DFT results

At the transition-state theory on PBEsol with r²SCAN+rVV10's prefactor level, a lone Pt adatom at a square-microfaceted A step on Cu(111) (remark: the same calculation in r2SCAN+rVV10 missed its lab check on barriers; the adatom is metastable, as it's lower once it enters or rearranges the surface; only a scale, as the barrier is under 3 kT) shows a terrace hopping rate per path at 100 °C of 8.9e+10 s⁻¹, a terrace hopping rate per path at 250 °C of 1.9e+11 s⁻¹ and a terrace hopping rate per path at 400 °C of 3e+11 s⁻¹.
According to LAK on r²SCAN geometries, an O atom (neighbours Zn at 2.01 Å (which has 4 O), In at 2.16 Å (5 O), In at 2.23 Å (5 O), In at 2.31 Å (6 O); 2.75 Å from the defect) at an O vacancy with one H 2.3 Å away (charge 0; as H on metal; the missing O was bonded to 4 In; the metals nearest to the vacant site are In at 1.9 Å, In at 2.3 Å, In at 2.6 Å, In at 2.8 Å and In at 3.5 Å) in amorphous indium gallium zinc oxide with an atomic ratio of In:Ga:Zn = 2:1:1 (remark: a learned potential made the glass; this form is never the stable one in HSE06) has a spin-up minus spin-down s-electron count in the atomic PAW sphere of 0.004 electrons and a p-projected spin density integrated over the atomic PAW sphere of 0.032 electrons.
At the r²SCAN level, Li hopping between interstitial positions in hafnium(IV) carbide (HfC) in Fm-3m, No. 225 shows a Bader charge on Li at the saddle point of 0.78 e, a Li magnetic moment at the saddle point of 0 μ_B, a relaxation volume at the saddle point of 10.7 Å3, a minimum Li-C distance at the transition state of 1.79 Å and a minimum Li-Hf distance at the transition state of 2.02 Å.
At the HSE06 ΔSCF level, an O atom (bonded to 3 Si at 1.72 to 1.83 Å; 4.4 Å from the defect's centre; 3.5 Å into the amorphous SiO2 from the interface at the C face (000-1) of 4H-SiC) at an O vacancy (charge +2; 4.3 Å into the amorphous SiO2 from the interface at the C face (000-1) of 4H-SiC) in a stack of nitrided SiO2 film on the polar 4H-SiC surfaces (remark: atoms' shifts narrowly missed their lab check; one small model of the interface; atoms move off their sites) shows an O 1s binding energy shift with respect to the same atom without the defect of 3.42 eV.
At the PBEsol level, tetragonal (P42/nmc) ZrO2 with Mg on 6.25% of the cation sites and W on 6.25% of the cation sites (stress-free, one quasi-random Zr28Mg2W2O64 cell) (remark: the same calculation in r2SCAN+rVV10 missed its lab check; the tetragonal cell is distorted, and is tetragonal only on average) shows a mean static relative permittivity at constant strain of 44.8, a smallest principal component of the clamped static dielectric tensor of 21.3, a middle principal static relative permittivity at fixed strain of 50.6 and a largest principal static dielectric constant at fixed strain of 62.4.
At the transition-state theory on rev-vdW-DF2//r²SCAN+rVV10 level, the reaction N-H* + ZnMe2 → N-ZnMe* + CH4 (first ligand exchange) on β-phase Si3N4(0001) at coverages of 6.0 NH2 nm⁻² and 6.0 NH nm⁻² (1.50 nm² surface cell) (remark: r2SCAN+rVV10 missed its lab check on barriers) shows a log10 reaction rate (s⁻¹ per free site, from the gas, 1 Torr, 100 °C) of -10.3, a log10 reaction rate (s⁻¹ per free site, from the gas, 1 Torr, 200 °C) of -7.9, a log10 reaction rate (s⁻¹ per free site, from the gas, 1 Torr, 300 °C) of -6.3, a log10 reaction rate (s⁻¹ per free site, from the gas, 1 Torr, 400 °C) of -5.2, a log10(k/s⁻¹) from the adsorbed state at 100 °C of -4.0 and a log10(k/s⁻¹) from the adsorbed state at 200 °C of -0.6.
According to PBEsol on rescaled r²SCAN geometries, a free-standing [100] nanowire (d = 0.94 nm) of Cu3Al in Pmmn, No. 59 (repeat unit Al6Cu18 (24 atoms), axes chosen so that a is shorter than b) has a density of states at the Fermi level of 0.323 states/(eV atom).
At the LAK ΔSCF on r²SCAN geometries level, an O atom (bonded to 3 Hf at 2.11 to 2.25 Å and 1 Ta at 2.23 Å; 3.8 Å from the defect's centre; 2.2 Å into the monoclinic HfO2(001) from the electrode's outer plane) at an O vacancy (2.1 Å into the monoclinic HfO2(001) from the electrode's outer plane) in a stack of m-phase HfO2(001) contacted on both sides by TaC(001) (remark: atoms' shifts narrowly missed their lab check; one small model of the interface; the stack has a lower, rebuilt form; atoms move off their sites; the shift's zero is unsure by a few tenths of an eV) shows an O 1s binding energy shift referenced to the average in defect-free monoclinic HfO2(001) at 3–5.5 Å from the metal of -0.45 eV.
According to r²SCAN+rVV10, the reaction TiCl4 → TiCl3* + Cl* (dissociative adsorption) on clean Ge(100)-p(2×2) with buckled dimers (surface cell area 1.28 nm²) has a Ti-Ge bond length of the newly formed bond in the product of 2.53 Å and a Cl-Ge bond length of the newly formed bond in the product of 2.19 Å.
At the r²SCAN ΔSCF on r²SCAN+rVV10 geometries level, a C atom (in C8H22N2Si; bonded to 3 H and C; C-C 1.52 Å; one of 5 alike) of reacted SiH2(NHtBu)2 (turned into C8H23N2Si (with H from the slab, on Ru)) on H/Ru(0001) (1 ML, fcc hollow) (adsorbed at an areal density of 0.63/nm²) (remark: not checked against measurements; other products may be lower; the hole is probably overscreened in this small cell) shows a core-level C 1s binding-energy shift (relative to C bonded to 3 H and C in gaseous SiH2(NHtBu)2, after adding the adsorbate-free surface's work function) of 0.19 eV and a final-state (screening) part of the C 1s shift (relative to C bonded to 3 H and C in gaseous SiH2(NHtBu)2, after adding the adsorbate-free surface's work function) of -1.57 eV.
At the rev-vdW-DF2 level, the formation of SiCl2* and Br* from adsorbed SiBrCl2 on (010)-oriented ScSi with Sc/Si surface termination (Miller indices for c < a < b) (remark: this method missed its lab check) shows a transition-state energy relative to the adsorbed reactant of 0.09 eV.
At the HSE06 on r²SCAN geometries level, a Ga atom (bonded to 5 O; 3.68 Å from the defect) at an O vacancy holding two H (charge 0; as two H on metals; the missing O was bonded to 3 Ga; nearest metals Ga at 1.8 Å, Ga at 1.9 Å, Ga at 2.0 Å, Ga at 2.8 Å and Ga at 3.2 Å) in Ga2O3 in the amorphous phase (remark: such values missed their lab check; a learned potential made the glass) shows a ⁷¹Ga C_Q of 21.0 MHz.
At the HSE06 ΔSCF level, a Si atom (bonded to 4 O at 1.60 to 1.67 Å; 2.7 Å from the defect's centre; 2.4 Å into the amorphous SiO2 from the Si0.75Ge0.25/SiO2 interface at the channel's lower face) at interstitial H (charge +1; 2.8 Å into the amorphous SiO2 from the SiO2/HfO2 interface nearest the channel's lower face) in a stack of HfO2/SiO2 on Si0.75Ge0.25(001) strained to Si (remark: atoms' shifts narrowly missed their lab check; one small model of the interface; the alloy is an ordered stand-in; the frozen core made Si's shifts 12% too large in test molecules; includes this model's interface dipole) shows an EB(Si 2p) − ⟨EB⟩(Si 2p inside defect-free Si0.75Ge0.25) of 4.97 eV.
At the r²SCAN+rVV10 level, the etch step (*O)2SiF2 + NF3(g) → (*O)SiF3 + *ONF2 (NF3 breaking the Si-O back bond) on amorphous SiO2 with 4.1 F per nm² (at the Si that starts bonded to F at 1.56, F at 1.58, O at 1.60 and O at 1.61 Å, whose 1.61 Å bond breaks, 1.45 nm² cell) (remark: one patch of a glass that a learned potential made; one site of one small amorphous model; the surface is metastable, as it has a lower form; charges from the smooth valence density) shows a transition-state Bader charge q of the reacting oxygen atom of -1.41 e, a transition-state Bader charge q of the reacting silicon atom of 3.30 e, a transition-state Bader charge q of the reacting nitrogen atom of 0.91 e and a transition-state Bader charge q of the reacting fluorine atom of -0.79 e.
At the LAK ΔSCF on r²SCAN geometries level, an In atom (with a share of the trapped electrons; neighbours O at 2.21, 2.25, 2.30, 2.31 and 2.32 Å; nearest metal Ga at 2.75 Å; 1.69 Å from the defect) at an O vacancy with one H 2.3 Å away (charge -1; as H on metal; the missing O was bonded to 1 In, 2 Ga and 1 Zn; the metals nearest to the vacant site are Ga at 1.6 Å, In at 1.7 Å, Ga at 2.5 Å, Zn at 2.6 Å and In at 3.7 Å) in amorphous indium gallium zinc oxide with an atomic ratio of In:Ga:Zn = 1:2:1 (remark: not checked against measurements; a learned potential made the glass; metals trap two of the electrons, and in HSE06 such forms are almost never as stable as charge +1; without the cell's charged background, about 0.2 eV higher per unit of positive charge) shows an In 3d XPS binding energy shift vs. the mean over In atoms in the defect-free film of -0.41 eV.
At the r²SCAN level, cleavage through a sheet of Al on Ta sites in the (10-10) plane of TaN in P-6m2 (WC-type structure, 2.95 Al per nm² or 1 per 4 primitive cells of the plane, neutral cell, cut between atomic planes 1.70 Å apart, with N outermost on one side and Ta on the other) (remark: r2SCAN probably overstates the clean faces' magnetism) shows a normal traction Tn at rigid opening δ = 2.2 Å of 3.08 GPa.
According to PBEsol, Au self-diffusion along the Σ5 (210)[001] symmetric tilt grain boundary in fcc Au (remark: the same calculation in r2SCAN missed its lab check) has a [001] diffusion activation energy, migration plus any defect formation of 0.65 eV and a [1-20] diffusion activation energy, migration plus any defect formation of 0.64 eV.
According to r²SCAN+rVV10 on rev-vdW-DF2 geometries, an ordered monolayer of the sulfonic acid C8H18O3S (R-SO3H → RSO3* + H*, R = octyl, H* on a surface anion) on bare tetragonal SrTiO3(001), TiO2-ended (packing density 2.2 molecules/nm², 2 per supercell) (remark: not checked against measurements) has an energy of reaction per attached molecule starting from the unfunctionalised substrate and the gas (negative if downhill) of -3.55 eV.
At the HSE06 on r²SCAN geometries level, an O atom (bonded to 2 In and 1 Ga; 2.61 Å from the defect) at an O vacancy holding one H (charge -1; as H on metal; the missing O was bonded to 2 In and 2 Ga; nearest metals In at 1.6 Å, In at 2.1 Å, Ga at 2.2 Å, Ga at 2.3 Å and Zn at 3.4 Å) in amorphous indium gallium zinc oxide with an atomic ratio of In:Ga:Zn = 2:3:1 (remark: such values missed their lab check; a learned potential made the glass; metals trap two of the electrons, and in HSE06 such forms are almost never as stable as charge +1) shows a NQCC C_Q for ¹⁷O of 4.45 MHz.
According to RPBE//r²SCAN+rVV10, the clean Rh(100) surface after uptake of 13.9 Cl atoms/nm² (surface unit cell of 1.15 nm²) (remark: a rebuilt layer, which a real surface needn't reach; r2SCAN+rVV10 missed its lab check on level shifts; r2SCAN+rVV10's magnetism here may be an artefact) has a Φ of 6.57 eV and a work function change relative to the unmodified surface of 1.65 eV.
At the HSE06 level, a complex of Mg incorporated on the Hf sublattice and S incorporated on the O sublattice in monoclinic hafnium(IV) oxide (charge +1, spin 1/2, on the O site with 3 Hf at a mean 2.08 Å, about C1 symmetry, nucleus: O with 3 Hf at 2.10 to 2.18 Å and 1 Mg at 2.13 Å, 2.92 Å from the atom with the most spin) (remark: this charge is never the stable one) shows an isotropic ¹⁷O HFCC of -7.67 MHz, a ¹⁷O dipolar hyperfine coupling T (A∥ = a_iso + 2T) of -3.01 MHz, a net spin within the atom's Voronoi cell of 0.018 electrons, a site-projected net spin of s character (PAW sphere) of 0.001 electrons and a p-projected spin magnetization within the atom's PAW sphere of 0.014 electrons.
According to HSE06, the nitrogen vacancy with an added hydrogen atom near the interface of HfO2 deposited on GaN(0001) (in the GaN, 1.5 Å away from interface 1 with HfO2, gallium face (0001)) (remark: one site in one model; the defect moves or rebonds away from this site; includes a wider rearrangement of the stack; not checked against measurements) has an E_bind of H (isolated-atom reference, positive = stable against loss of the atom), same charge +1 with and without the atom of 0.43 eV.
According to HSE06 on r²SCAN geometries, a Ga atom (bonded to 4 O; 3.43 Å from the defect) at an O vacancy holding one H (charge -1; as H on metal; the missing O was bonded to 3 Ga; nearest metals Ga at 1.6 Å, Ga at 1.7 Å, Ga at 2.2 Å, Zn at 3.3 Å and Ga at 3.5 Å) in amorphous Ga-Zn oxide (Ga:Zn = 2:1) (remark: such values missed their lab check; a learned potential made the glass; metals trap two of the electrons) has a ⁷¹Ga C_Q of 20.9 MHz.
According to HSE06, Be incorporated on the C sublattice in 4H-carborundum (4H, quasi-cubic C site, q = +3, S = 1/2, approx. C1 symmetry) has a spin population summed over all Be atoms of 0.10 electrons, a spin population summed over all C atoms of 0.27 electrons and a spin population summed over all Si atoms of 0.63 electrons.